{"formula": "α-boron oxide", "xc": "HSE06", "HSE06 hole complexity factor": 3.7, "smallest principal hole effective mass (HSE06) [m_e]": 8.80, "HSE06 hole effective mass along the heaviest direction [m_e]": 12.9, "min[E_VB1(k) − E_VB2(k)] for the top two valence bands near the VBM (HSE06) [eV]": 0.00, "assured Nv*K* for holes (HSE06)": 3.7, "assured DOS mass md* for holes from HSE06 [m_e]": 17.47}
{"formula": "tetragonal lithium cadmium titanium oxide Li2CdTiO4", "sg": "#121", "xc": "HSE06", "HSE06 hole complexity factor": 3.5, "smallest principal hole effective mass (HSE06) [m_e]": 1.72, "HSE06 hole effective mass along the heaviest direction [m_e]": 7.66, "min[E_VB1(k) − E_VB2(k)] for the top two valence bands near the VBM (HSE06) [eV]": 0.49, "assured Nv*K* for holes (HSE06)": 3.5, "assured DOS mass md* for holes from HSE06 [m_e]": 5.38}